At the PBE level, rhombohedral indium gallium oxide InGaO$_{3}$ (space group R32) ((11$\bar{2}$0) in-plane biaxial strain of -1.5%, no out-of-plane cell relaxation) (remark: doubtful) shows a hole conductivity effective mass (directional harmonic mean) of 2.048 mₑ.